DFT results

| Crystal | Symmetry | Case | Theory | Remark | Result |
|---|---|---|---|---|---|
| fergusonite YNbO4 | C2/c | Sn substituting for Nb, 1 in 4 | r2SCAN meta-GGA | - | total magnetic moment per cell 1 μB; highest spin magnetic moment among all atomic sites 0.252 μB |
| PbB2ZrO6 | R-3 | Ga substituting for Pb, 1 in 7 | r2SCAN meta-GGA | - | total magnetic moment per cell 1 μB; highest spin magnetic moment among all atomic sites 0.407 μB |
| MgVO3 | Cmcm, No. 63 | Na on the Mg site (Na_{Mg}), 1 in 6 | r2SCAN+D3(BJ)-ATM | - | total magnetic moment per cell 5 μB; highest spin magnetic moment among all atomic sites 0.732 μB |
| 8H-SiC | P63mc, No. 186 | Cd on the Si site (CdSi) (site 3 of 4), 3.12% Cd | TASK | doubtful: the moment doesn't fit the electron count, so bands are partly filled on this k-mesh | total magnetic moment per cell 0.875 μB; highest spin magnetic moment among all atomic sites 0.091 μB |
| beta-Li3TaO4 | - | Ni on the Li site (NiLi) (site 1 of 3), 1 in 12 | DFT (PBEsol) | - | total magnetic moment per cell 1 μB; highest spin magnetic moment among all atomic sites 0.897 μB |
| CsMnF4 | P4/n, No. 85 | neutral vacant Mn site (VMn), 24-atom cell | HSE06 hybrid DFT | - | total magnetic moment per cell 11 μB; highest spin magnetic moment among all atomic sites 3.404 μB |
| In4GaAl3P8 | Pm, No. 6 | neutral vacant Al site (VAl) (site 1 of 3), 32-atom cell | DFT (PBEsol) | doubtful | total magnetic moment per cell 0.483 μB; highest spin magnetic moment among all atomic sites 0.068 μB |
| Cu2CrS4 | - | Fe on the Cu site (FeCu) in a sheet, 1 in 8 | DFT (PBEsol) | - | total magnetic moment per cell 3 μB; highest spin magnetic moment among all atomic sites 2.312 μB |
| elpasolite-type K2LiFeF6 | - | Cl on the F site (ClF), 1 in 24 | r2SCAN-L | - | total magnetic moment per cell 20 μB; highest spin magnetic moment among all atomic sites 4.135 μB |
| cubic BAs | F-43m, No. 216 | Pd on the B site (PdB), 1 in 27 | r2SCAN+rVV10 | doubtful | total magnetic moment per cell 0.184 μB; highest spin magnetic moment among all atomic sites 0.032 μB |
| Mg2Zr3O8 | C2/m, No. 12 | Sb on the Zr site (SbZr) (site 2 of 2), 1 in 6 | DFT (PBEsol) | doubtful | total magnetic moment per cell 0.463 μB; highest spin magnetic moment among all atomic sites 0.084 μB |
| Ba3NiO4 | R-3c, No. 167 | Ge on the Ni site (GeNi), 1 in 4 | r2SCAN+rVV10 | - | total magnetic moment per cell 6 μB; highest spin magnetic moment among all atomic sites 1.403 μB |
| NaAgV2O4F4 | P2/c, No. 13 | Pb on the Ag site (Pb_{Ag}), 1 in 4 | r2SCAN meta-GGA | - | total magnetic moment per cell 1 μB; highest spin magnetic moment among all atomic sites 0.376 μB |
| Ba5Nb4O15 | P-3m1 | Co substituting for Nb (3-fold site), 1 in 4 | r2SCAN+rVV10 | - | total magnetic moment per cell 4 μB; highest spin magnetic moment among all atomic sites 2.461 μB |
| Mg2SiO4 | Fd-3m, No. 227 | Ta on the Mg site (TaMg), 1 in 8 | SCAN | - | total magnetic moment per cell 1 μB; highest spin magnetic moment among all atomic sites 0.676 μB |
| LiZnCl3 | Cmc21, No. 36 | Ga on the Zn site (GaZn), 1 in 6 | r2SCAN+D4 | - | total magnetic moment per cell 1 μB; highest spin magnetic moment among all atomic sites 0.319 μB |
| CaIn2TiO6 | R3 | Hg substituting for In (site 2 of 2), 1 in 14 | DFT (PBEsol) | - | total magnetic moment per cell 1 μB; highest spin magnetic moment among all atomic sites 0.145 μB |
| Mg2VO3 | Immm, No. 71 | neutral vacant Mg site (Va_{Mg}), 48-atom cell | HSE06 hybrid DFT | - | total magnetic moment per cell 0.000 μB; highest spin magnetic moment among all atomic sites 2.355 μB |
| BeCu2SiS4 | I-42m | Pb substituting for Cu, 1 in 10 | DFT (PBEsol) | doubtful | total magnetic moment per cell 0.141 μB; highest spin magnetic moment among all atomic sites 0.010 μB |
| Cd6S4SeTe | R3, No. 146 | neutral vacant Cd site (VCd) (next to 4 S), 24-atom cell | DSH | doubtful | total magnetic moment per cell 0.250 μB; highest spin magnetic moment among all atomic sites 0.099 μB |
| YCuF6 | R-3, No. 148 | neutral Y-on-Cu antisite (YCu), 32-atom cell | r2SCAN meta-GGA | - | total magnetic moment per cell 6 μB; highest spin magnetic moment among all atomic sites 1.266 μB |
| Hf4ZrS9Se | P3m1, No. 156 | neutral interstitial Hf (Hf_{i}), 60-atom cell | DD-RSH-CAM | doubtful | total magnetic moment per cell 0.500 μB; highest spin magnetic moment among all atomic sites 0.051 μB |
| MgFeC2O6 | R-3 | Cd substituting for Fe, 1 in 4 | HSE06 hybrid DFT | - | total magnetic moment per cell 12 μB; highest spin magnetic moment among all atomic sites 3.655 μB |
| Na3MoO3F3 | R3, No. 146 | neutral vacant Na site (VNa) (site 2 of 3), 30-atom cell | r2SCAN+D3(BJ)-ATM | - | total magnetic moment per cell 1 μB; highest spin magnetic moment among all atomic sites 0.169 μB |
| K2HfTeO6 | Fm-3m, No. 225 | neutral vacant Hf site (VHf), 40-atom cell | PBEsol+SOC | doubtful: the moment doesn't fit the electron count, so bands are partly filled on this k-mesh | total magnetic moment per cell 2.676 μB; highest spin magnetic moment among all atomic sites 0.246 μB; largest single-atom μ_orb (magnitude) 0.004 μB |
| NiFe | P63/mmc | Pt substituting for Ni, 1 in 18 | BEEF-vdW | doubtful | total magnetic moment per cell 57.58 μB |
| β-V2O5 | - | Sc on the vanadium site (Sc_{V}) (4-fold site), 1 in 8 | r2SCAN+D3(BJ) | - | total magnetic moment per cell 2 μB; highest spin magnetic moment among all atomic sites 0.524 μB |
| InSiTe3 | - | neutral In vacancy in a sheet, 30-atom cell | r2SCAN+D3(BJ) | doubtful: the moment doesn't fit the electron count, so bands are partly filled on this k-mesh | total magnetic moment per cell 2.06 μB; highest spin magnetic moment among all atomic sites 0.152 μB |
| Mg5SSe4 | Immm, No. 71 | P on the S site (PS), 1 in 7 | DD-RSH-CAM | - | total magnetic moment per cell 1 μB; highest spin magnetic moment among all atomic sites 0.468 μB |
| Y2ScInN4 | Pmm2 | neutral Y vacancy (site 2 of 2), 32-atom cell | DD-RSH-CAM | doubtful | total magnetic moment per cell 0.250 μB; highest spin magnetic moment among all atomic sites 0.469 μB |
| Sr3AlO4H | I4/mcm, No. 140 | neutral vacant Sr site (VSr) (10-fold site), 36-atom cell | DFT (PBEsol) | doubtful: the moment doesn't fit the electron count, so bands are partly filled on this k-mesh | total magnetic moment per cell 1.778 μB; highest spin magnetic moment among all atomic sites 0.134 μB |
| Y3CuGeS7 | P63, No. 173 | Cl on the S site (ClS) (site 2 of 3), 1 in 28 | DFT (PBEsol) | - | total magnetic moment per cell 1 μB; highest spin magnetic moment among all atomic sites 0.198 μB |